BaMgO2 [P4/nmm] by r2SCAN-L (remark: doubtful) => direction-averaged hole mass mh (harmonic mean) 1.588 mₑ
Cs2KH6N3 [#8] by DFT (PBEsol) (remark: doubtful) => direction-averaged hole mass mh (harmonic mean) 3.388 mₑ
RbKZn2Sb2 [#164] by TASK => direction-averaged hole mass mh (harmonic mean) 0.151 mₑ
Y2Zn2AsSbO2 [#99] by DFT (PBEsol) => direction-averaged hole mass mh (harmonic mean) 0.303 mₑ, G_VRH 35.57 GPa, VRH-averaged elastic modulus E 92.61 GPa, second-order elastic constant C11 181.9 GPa, second-order elastic constant C12 35.22 GPa
AuInSe2 [#1] by DFT-LDA => direction-averaged hole mass mh (harmonic mean) 1.074 mₑ
TlSeS [#14] by revTPSS => direction-averaged hole mass mh (harmonic mean) 0.455 mₑ
KMgN3O6 [#146] by TASK (remark: doubtful) => direction-averaged hole mass mh (harmonic mean) 3.593 mₑ
GaAlAsSb [#156] by TASK => direction-averaged hole mass mh (harmonic mean) 0.207 mₑ
K3H2F [P-3m1] by WC (remark: doubtful) => direction-averaged hole mass mh (harmonic mean) 2.499 mₑ
La3O4Br [P4/mmm] by r2SCAN meta-GGA (remark: doubtful) => direction-averaged hole mass mh (harmonic mean) 1.912 mₑ
MgCd2Hg2Se5 [#44] by r2SCAN meta-GGA => direction-averaged hole mass mh (harmonic mean) 0.198 mₑ
Cd2Zn2SeTe3 [#8] by DFT (PBEsol) => direction-averaged hole mass mh (harmonic mean) 0.152 mₑ, G_VRH 18.66 GPa, VRH-averaged elastic modulus E 49.53 GPa, ν_VRH 0.327, polycrystalline longitudinal sound velocity 3.544 km/s
Pb2SnGeAs4 [#82] by HSE06 hybrid DFT (remark: doubtful: the gap is so narrow that the bands may be inverted) => direction-averaged hole mass mh (harmonic mean) 0.485 mₑ
Y2SSe2 [#166] by DFT-LDA => direction-averaged hole mass mh (harmonic mean) 0.843 mₑ, G_VRH 18.97 GPa, VRH-averaged elastic modulus E 48.43 GPa, second-order elastic constant C11 100.6 GPa, second-order elastic constant C12 25.65 GPa
Ag2PbI4 [#12] by MS0 (remark: doubtful) => direction-averaged hole mass mh (harmonic mean) 1.258 mₑ
Cs2Ag3H5 [#12] by mTASK => direction-averaged hole mass mh (harmonic mean) 1.400 mₑ
BaSrTe2O6 [#148] by r2SCAN meta-GGA => direction-averaged hole mass mh (harmonic mean) 2.247 mₑ
LiLaS2 [#160] by LDA+SOC => direction-averaged hole mass mh (harmonic mean) 0.846 mₑ
Ag2HgSnS2Te2 [#5] by HSE06 hybrid DFT => direction-averaged hole mass mh (harmonic mean) 0.208 mₑ
BeZn3SeTe3 [R3m] by DFT (PBEsol) => direction-averaged hole mass mh (harmonic mean) 0.227 mₑ, G_VRH 25.57 GPa, VRH-averaged elastic modulus E 66.37 GPa, second-order elastic constant C11 89.27 GPa, second-order elastic constant C12 38.43 GPa
SnSc4Te7 [#164] by OFR2 => direction-averaged hole mass mh (harmonic mean) 0.507 mₑ
CsRbBr2F2 [I4mm] by DFT-LDA => direction-averaged hole mass mh (harmonic mean) 2.060 mₑ
NaCdPSe4 [#82] by r2SCAN meta-GGA => direction-averaged hole mass mh (harmonic mean) 1.354 mₑ
CdAsSe3 [R-3] by rVV10 (remark: doubtful) => direction-averaged hole mass mh (harmonic mean) 0.651 mₑ